Simulation summary

r²SCAN+D3(BJ) predicts that Pb4H6Cl10Si4 [P-1] has a heat of formation of -0.50 eV/atom. BLYP predicts that trigonal BaScIrO6 [P312] (remark: doubtful: it includes the strain energy of another functional's geometry) has a heat of formation of -2.06 eV/atom. PET-OMAD-S (machine-learned potential) predicts that monoclinic TaMo3SSe7 [Pm] (remark: doubtful: it includes the strain energy of another functional's geometry) has a heat of formation of -0.78 eV/atom. DFT-PBEsol gives HgGeSe [Pmn21] a heat of formation of -0.10 eV/atom. DFT-r2SCAN gives rhombohedral SrCaNI [R3m] a heat of formation of -1.40 eV/atom. DFT-r2SCAN gives trigonal HfNbCGe [P-3m1] a heat of formation of -0.78 eV/atom. DFT-PBEsol gives BiFe2AlO6 [P4/mmm] (remark: doubtful) a heat of formation of -1.12 eV/atom. DFT-PBEsol gives orthorhombic Cs2SeS2 [Cmc21] a heat of formation of -0.86 eV/atom.